formula & space group & functional & result \\
\hline
Cs3K2AgBi2 & R-3m & r²SCAN shifted to the HSE06 gap with spin–orbit coupling & refractive index at long wavelengths 2.81; electronic permittivity 7.90; refractive index at 589 nm 3.38; birefringence at long wavelengths 0.440; birefringence at 589 nm 0.674; onset of direct absorption at 1 per μm 1.18 eV \\
Tl$_{2}$CdZnF$_{6}$ & P4/mmm, #123 & DFT-r2SCAN & mean Bader charge (Tl) 0.89 e; mean Bader charge (Cd) 1.50 e; mean Bader charge (Zn) 1.51 e; mean Bader charge (F) -0.80 e \\
HfCuGaAl & Pmmm, #47 & DFT-r2SCAN & elastic constant (C44) 90.5 GPa; elastic constant (C55) 82.0 GPa; elastic constant (C66) 98.6 GPa \\
K2SrNp2O7 & I4/mmm & r²SCAN+U & magnetic moment 0.00 μB/atom \\